Calculated properties

Within DFT-PBEsol, MgS2 (R-3m) (remark: doubtful: it relaxed to a cell whose proportions differ from the given one's by over 8%) is found to have a total (electronic + ionic) dielectric constant of 9.2.

monoclinic Al₂SSe₂ (Cc, monoclinic) (-1% biaxial strain in the (010) plane) was studied in DFT-PBEsol, where its total (electronic + ionic) dielectric constant equals 9.7.

Within r2SCAN+D4, rhombohedral K₄ZnSb₂ (R-3m, rhombohedral) is found to have a total (electronic + ionic) dielectric constant of 7.7.

Within DFT-r2SCAN, trigonal LiNbO₃ (+1.2% shear strain between [0001] and [1-100]) is found to have a total (electronic + ionic) dielectric constant of 34.3. In experiments on unstrained LiNbO3 (R3c), the static permittivity is 28 (single crystal, along polar axis).

Within DFT-PBEsol, tetragonal NaCd₂InSe₄ (I-42m, tetragonal) (remark: doubtful) is found to have a total (electronic + ionic) dielectric constant of 9.9.

Within DFT-r2SCAN, monoclinic RbCdIrBr₄Cl₂ (C2, monoclinic) (+3.6% biaxial strain in the (100) plane, other dimensions held) is found to have a total (electronic + ionic) dielectric constant of 6.4.

alpha-PbO2-type SnO₂ was studied in DFT-r2SCAN, where its total (electronic + ionic) dielectric constant equals 11.7. When SnO2 (P42/mnm) is measured, the static permittivity is 9 (ceramic).

monoclinic Mg₂Ge₂AsP₃ (C2, monoclinic) was studied in DFT-PBEsol (remark: doubtful), where its total (electronic + ionic) dielectric constant equals 12.6.

Within r2SCAN+D3(BJ)-ATM, Na2GeMoN4 (I-4) is found to have a total (electronic + ionic) dielectric constant of 12.2.

orthorhombic GeSi₅ (Imm2, orthorhombic) (-1.5% uniaxial strain along [010]) was studied in DFT-PBEsol (remark: doubtful), where its total (electronic + ionic) dielectric constant equals 13.9.

monoclinic ordered Si₁.₅Ge₁.₅N₄ (Cc, monoclinic) was studied in DFT-r2SCAN, where its total (electronic + ionic) dielectric constant equals 8.3.

Within DFT-PBEsol, rhombohedral Mg₄ZnS₃Se₂ (R3m, rhombohedral) (-1% biaxial strain in the (0001) plane) is found to have a total (electronic + ionic) dielectric constant of 7.4.